Computed values

## ScNi3 (space group Pmc2_1), (100) facet
r²SCAN results
surface energy σ: 2.05 J m⁻²

## La2Tm3Ru2 (space group C2/c), (10-1) facet
r²SCAN results
surface energy σ: 1.01 J m⁻²

## RhSn (space group P213), (201) surface
r²SCAN results
surface energy σ: 1.18 J m⁻²

## Nb5Se4 (space group I4/m), (110) facet
r²SCAN results
surface energy σ: 0.60 J m⁻²